* monoclinic SnF$_2$: r²SCAN energy above hull 0.0 meV/atom, cohesive energy 4.07 eV/atom, density 4.93 g/cm³, formation energy with spin-orbit coupling -2.391 eV/atom [experiment: cohesive energy 3.81 eV per atom (heats of formation), density 4.78 g/cm³ (monoclinic, 292 K), formation enthalpy -2.24 eV/atom (monoclinic)]
* Ba4AsPO [Cmcm], holes: r2SCAN + spin-orbit coupling (remark: The undoped crystal's own electrons and holes change the coefficient by 10 μV/K or more up to 10¹⁸ per cm³ at 900 K, and the second set's often at heavier doping and lower temperature too. Those values hang on the gap, and on giving electrons and holes the same relaxation time. r2SCAN usually makes a gap too narrow. HSE06 gives these bands a gap of 1.19 eV) Seebeck coefficient at 900 K (doping 1e+18 per cm³) 480 μV/K, Seebeck coefficient at 900 K (doping 1e+19 per cm³) 508 μV/K, Seebeck coefficient at 900 K (doping 1e+20 per cm³) 320 μV/K, Seebeck coefficient at 900 K (doping 1e+21 per cm³) 154 μV/K
* orthorhombic InAlO$_3$ [Pnma, #62]: r²SCAN energy above hull 47 meV/atom, cohesive energy 5.44 eV/atom, density 6.44 g/cm³
* tetragonal CaLa$_2$Te$_4$ [I$\bar{4}$2d, #122]: r2SCAN+rVV10 and r2SCAN elastic constant (C11) 99.1 GPa, elastic constant (C12) 23.0 GPa, elastic constant (C13) 25.6 GPa, elastic constant (C33) 91.0 GPa, elastic constant (C44) 20.7 GPa, elastic constant (C66) 22.3 GPa
* rutile MgF$_2$ [P4$_2$/mnm, #136]: r²SCAN Frohlich coupling (hole) 7.9, Frohlich coupling (electron) 3.2
* trigonal TiMoTe$_3$F [P3m1, #156]: r2SCAN+rVV10 (remark: without LO-TO splitting) highest zone-center phonon frequency 376 cm⁻¹
* monoclinic Mg$_2$Sn$_2$As$_3$P [C2, #5]: r2SCAN+rVV10 and r2SCAN elastic constant (C46) 1.3 GPa
* orthorhombic Ca$_5$As$_4$ [Cmce, #64]: r2SCAN + spin-orbit coupling (remark: The undoped crystal's own electrons and holes change the coefficient by 10 μV/K or more up to 10¹⁹ per cm³ at 600 K and up to 10²⁰ at 900 K, and the second set's often at heavier doping and lower temperature too. Those values, of which some even have their sign reversed, hang on the gap, and on giving electrons and holes the same relaxation time. r2SCAN usually makes a gap too narrow. HSE06 gives these bands a gap of 0.80 eV) undoped conductivity over relaxation time (a, 300 K) 9e-05 ×10¹⁸ per Ω m s, undoped conductivity over relaxation time (a, 600 K) 0.017 ×10¹⁸ per Ω m s, undoped conductivity over relaxation time (a, 900 K) 0.097 ×10¹⁸ per Ω m s, undoped conductivity over relaxation time (b, 300 K) 0.00066 ×10¹⁸ per Ω m s, undoped conductivity over relaxation time (b, 600 K) 0.18 ×10¹⁸ per Ω m s, undoped conductivity over relaxation time (b, 900 K) 1.3 ×10¹⁸ per Ω m s